Computed values

Task: estimate the rev-vdW-DF2//r2SCAN+rVV10 result for the reaction Co(OCH3)2* → Co(OCH3)2(g) at the added Co atom (originally bonded to 4 Cl) on CoCl2(10-14) + 1 CoCl2 unit (cell area 1.49 nm²) (remark: not checked against measurements; its electronic state is in doubt).
Answer: etch product desorption energy 1.87 eV

Q: What does hybrid DFT (HSE06) give for a F-on-O substitution complexed with a N-on-O substitution in tetragonal germanium oxide (charge +1, spin 1/2, about C2v symmetry, nucleus: Ge with 5 O at 1.86 to 1.88 Å and 1 N at 1.97 Å, 1.97 Å from the atom with the most spin) (remark: the isotropic part lacks core polarization)?
A: The germanium-73 hyperfine tensor eigenvalue closest to zero is 12.0 MHz, the ⁷³Ge hyperfine principal value A2 (ordered by magnitude) is 12.1 MHz and the largest-magnitude principal value of the ⁷³Ge hyperfine tensor is 13.3 MHz.